{"formula": "Mo3Co2PtAl2", "sg": "Pm", "xc": "DFT-r2SCAN", "remark": "doubtful: the cells may be in different spin or electronic states, so their differences needn't come from the stated change", "density of states within about 0.4 eV of the Fermi energy [states/eV per atom]": 0.863}
{"formula": "Pt9Sn2Zn", "sg": "P4/mmm, no. 123", "case": "neutral Zn-on-Pt antisite defect (Zn_{Pt}) (site 3 of 4), 24-atom cell, from the pure elements", "xc": "PET-MAD-S 1.6 (machine-learned potential)", "defect formation enthalpy ΔHf [eV]": 0.1}